r2SCAN+SOC predicts that a 2D sheet of WSeTe has a near-Fermi-level density of states (DOS, window half-width ≈ 0.4 eV) of 0.233 states/eV per atom.
HSE06 hybrid DFT gives a neutral Y vacancy in AgYCa$_{2}$ [P4mm] (32-atom cell) a near-Fermi-level density of states (DOS, window half-width ≈ 0.4 eV) of 0.790 states/eV per atom.
DFT-LDA gives Cr$_{2}$CaB$_{6}$ [Immm] a near-Fermi-level density of states (DOS, window half-width ≈ 0.4 eV) of 0.439 states/eV per atom.
HSE06 hybrid DFT predicts that In$_{3}$Au$_{4}$Sb [Pmm2] has a near-Fermi-level density of states (DOS, window half-width ≈ 0.4 eV) of 0.295 states/eV per atom.
r2SCAN+SOC predicts that a neutral Hf vacancy (next to 4 Ge) in Hf$_{3}$Ge [P1] (32-atom cell) has a near-Fermi-level density of states (DOS, window half-width ≈ 0.4 eV) of 0.840 states/eV per atom.
HISS predicts that Al$_{4}$Ti$_{7}$NaN$_{4}$ [Pm] (close pair) has a near-Fermi-level density of states (DOS, window half-width ≈ 0.4 eV) of 0.337 states/eV per atom.
BLYP predicts that Y$_{4}$LaSe$_{5}$ [R$\bar{3}$m] has a near-Fermi-level density of states (DOS, window half-width ≈ 0.4 eV) of 0.541 states/eV per atom.
TM predicts that a neutral Hf vacancy in MoHfO$_{4}$ [Cmmm] (24-atom cell) has a near-Fermi-level density of states (DOS, window half-width ≈ 0.4 eV) of 0.171 states/eV per atom, a spin polarization near the Fermi level of 83.34 %, a net spin magnetic moment per cell of 4 μ_B and a largest on-site spin moment of 0.935 μ_B.
AM05 predicts that Ti$_{5}$Ge [Cmmm] has a near-Fermi-level density of states (DOS, window half-width ≈ 0.4 eV) of 1.300 states/eV per atom.
r2SCAN+D3(BJ) gives the point defect F_S (next to 3 Ta) in HfTaS2Te2 [P3m1] (1 in 8) (remark: doubtful: a reported test of magnetic order or of stability may not show what is said of it) a near-Fermi-level density of states (DOS, window half-width ≈ 0.4 eV) of 0.363 states/eV per atom.
DFT-LDA gives a Bi dopant on a W site in W$_{2}$B (ditungsten boride) [I4/mcm] (1 in 16) a near-Fermi-level density of states (DOS, window half-width ≈ 0.4 eV) of 0.520 states/eV per atom.
rVV10 gives a neutral S vacancy (site 4 of 8) in SnW$_{2}$NbS$_{8}$ [P3m1] (36-atom cell) a near-Fermi-level density of states (DOS, window half-width ≈ 0.4 eV) of 0.200 states/eV per atom.